Q: What does the RPA on a reaction (on r2SCAN's orbitals, with some energies from r2SCAN) give for Heusler Co2FeSi (reaction: uptake_S) (remark: with the correction of another form of a product)?
A: The energy released on reaction with solid S (RPA) is 0.76 eV per S atom.

Q: What does r²SCAN give for In2B3 (C2/m)?
A: The ρ is 5.47 g/cm³, the cohesive energy (E_coh) is 4.64 eV atom⁻¹ and the N(E_F) is 0.15 per eV per atom.

Task: estimate the r2SCAN+DMFT at 600 K with a fixed double counting result for La3V4O12 (Pm) (double counting: fixed, bands: r2scan, kelvin: 600).
Answer: proportion of states on the magnetic ions at the poorer edge of the DMFT band gap, defined as 0 if the gap is absent or set by a broad band 0.00 %

Task: estimate the r²SCAN result for Ga2RuO5 (C2/c).
Answer: calculated E_g (direct) 0.50 eV

Q: What does r²SCAN give for MnPd2Zn (Pmma)?
A: The V/N is 15 Å^3/atom.

Q: What does r²SCAN give for NbFe6Ga3Al2 (P2/m)?
A: The V/N is 13 Å^3/atom.

Q: What does r2SCAN+rVV10 give for Cu2ZnAs2 (C2)?
A: The heat of formation is -0.1 eV atom⁻¹.

Q: What does r2SCAN+rVV10 give for MoPt3P5 (P2_1/c)?
A: The ρ is 10.08 g/cm³, the energy relative to competing phases is 119 meV/atom, the cohesive energy (E_coh) is 5.29 eV atom⁻¹ and the N(E_F) is 0.18 per eV per atom.

Task: estimate the HSE06 result for Sr5GeAs2 (Pnma).
Answer: V/N 33 Å^3/atom

Task: estimate the r2SCAN+rVV10 result for Cs2V2Te2S (Cmmm).
Answer: V/N 31 Å^3/atom

Task: estimate the r2SCAN+U result for ZnNiZrO5 (P212121).
Answer: V/N 10 Å^3/atom

Q: What does r2SCAN+DMFT at 600 K with a fixed double counting, paramagnetic give for TiCr2GaC2 (P63/mmc) (double counting: fixed, bands: r2scan, kelvin: 600)?
A: The gap in the paramagnetic DMFT spectral function is 0.0 eV, the DMFT long-time local moment along one axis in the paramagnetic state, maximum over sites is 0.80 Bohr magnetons and the largest equal-time local moment along one axis in DMFT is 2.09 Bohr magnetons.

Task: estimate the HSE06 result for Na2CdZnBr4 (I-42m).
Answer: calculated E_gap 2.7 eV

Q: What does r2SCAN+rVV10 give for LiInS2 (Pnnm)?
A: The heat of formation is -1.1 eV atom⁻¹.

Task: estimate the r2SCAN+rVV10 result for BiAuSc2O6 (I4/mcm).
Answer: net magnetization 0.0 μ_B/atom

Q: What does r²SCAN give for K4(S2)(CO3) (Amm2)?
A: The V/N is 21 Å^3/atom.

Q: What does r²SCAN give for CaScCF (C2/m)?
A: The heat of formation is -1.8 eV atom⁻¹.

Task: estimate the r2SCAN+U result for V3O4 (P2/c).
Answer: V/N 11 Å^3/atom

Task: estimate the r²SCAN result for Mo11P (P-3m1).
Answer: V/N 15 Å^3/atom

Task: estimate the r²SCAN result for a (102) slab of Ni5SiB2 (I4/mcm) (ISPIN = 1).
Answer: WF 5.1 eV

Q: What does r²SCAN give for CaIr2O5 (Cmc2_1) (remark: the magnetic order is undecided)?
A: The net magnetization is 0.0 μ_B/atom.

Q: What does PBEsol give for HfFeCoH3 (C2)?
A: The calculated E_gap is 0.0 eV.

Q: What does r2SCAN+rVV10 give for SnOS (P21/c)?
A: The V/N is 18 Å^3/atom.

Q: What does r²SCAN give for the (31-1) surface of Bi3RhZrIr3O14 (C2/m)?
A: The E_surf is 1.3 J/m2.